{"formula": "monoclinic MgP2Pt7Sb2", "sg": "C2/m, no. 12", "case": "bismuth at the antimony position, 1-in-8 replacement", "xc": "DFT (PBEsol)", "remark": "doubtful", "density of states within about 0.4 eV of the Fermi energy [states/eV per atom]": 0.389}